{"compound": "tetragonal NiSi₂", "space_group": "I4/mcm", "system": "(100) surface, 11.0 Å slab", "method": "DFT (PBEsol)", "density of states within about 0.2 eV of the Fermi level [states/eV per atom]": 0.312}
{"compound": "monoclinic Au₃CuSn₄", "space_group": "C2/m", "system": "(100) surface, 11.0 Å slab", "method": "PW91", "density of states within about 0.2 eV of the Fermi level [states/eV per atom]": 0.515}
{"compound": "tetragonal Zr₂TaC₃", "space_group": "I4/mmm", "system": "(001) surface, 20.6 Å slab", "method": "DFT (PBEsol)", "density of states within about 0.2 eV of the Fermi level [states/eV per atom]": 0.228}
{"compound": "orthorhombic CrFeB₂", "space_group": "Pmc2₁", "system": "(010) surface, 4.1 Å slab", "method": "DFT (PBEsol)", "remark": "doubtful", "density of states within about 0.2 eV of the Fermi level [states/eV per atom]": 0.751, "spin polarisation near the Fermi level [%]": 29.03, "largest spin moment on one atom [μB]": 1.966}
{"compound": "PdNiSi₂", "system": "slab model of the (010) surface, ca. 12 Å thick, in the ordered crystal's own setting", "method": "DFT (PBEsol)", "density of states within about 0.2 eV of the Fermi level [states/eV per atom]": 0.456}
{"compound": "TaNbSe8", "space_group": "P422", "system": "(100) surface, 11.8 Å film", "method": "DFT (PBE)", "density of states within about 0.2 eV of the Fermi level [states/eV per atom]": 0.405}
{"compound": "face-centered cubic Pd", "method": "DFT (PBEsol)", "density of states within about 0.2 eV of the Fermi level [states/eV per atom]": 2.246, "mean Fermi velocity [10⁵ m/s]": 2.773}
{"compound": "TaNbW2", "space_group": "C2/c", "system": "(001) surface, 9.2 Å film", "method": "DFT-LDA", "density of states within about 0.2 eV of the Fermi level [states/eV per atom]": 0.817}
{"compound": "gamma-TiCu", "space_group": "P4/nmm", "system": "(101) surface, 11.1 Å slab", "method": "r2SCAN meta-GGA", "density of states within about 0.2 eV of the Fermi level [states/eV per atom]": 0.792}
{"compound": "hcp Cd", "system": "(0001) surface, 16.9 Å slab", "method": "DFT (PBEsol)", "density of states within about 0.2 eV of the Fermi level [states/eV per atom]": 0.237}
{"compound": "tetragonal YAg₂", "space_group": "I4/mmm", "system": "(100) surface, 9.1 Å slab", "method": "PBE+SOC", "density of states within about 0.2 eV of the Fermi level [states/eV per atom]": 0.592}
{"compound": "tetragonal SrCu₂Sb₂", "space_group": "P4/nmm", "system": "(100) surface, 4.6 Å slab", "method": "DFT (PBE)", "density of states within about 0.2 eV of the Fermi level [states/eV per atom]": 0.445}
{"compound": "trigonal HfSeTe", "space_group": "P3m1", "method": "PBE+D3(BJ)", "density of states within about 0.2 eV of the Fermi level [states/eV per atom]": 0.218, "mean Fermi velocity [10⁵ m/s]": 4.191}
{"compound": "Ag₃Au", "system": "slab model of the (111) surface, roughly 9 angstroms thick", "method": "DFT (PBE)", "remark": "doubtful", "density of states within about 0.2 eV of the Fermi level [states/eV per atom]": 0.199}
{"compound": "B1 InN", "system": "(110) surface, 16.5 Å slab", "method": "PBE+D4", "density of states within about 0.2 eV of the Fermi level [states/eV per atom]": 0.107}
{"compound": "PtTe", "space_group": "P63/mmc", "system": "(10-10) surface, 11.0 Å film", "method": "DFT (PBEsol)", "remark": "doubtful", "density of states within about 0.2 eV of the Fermi level [states/eV per atom]": 0.500}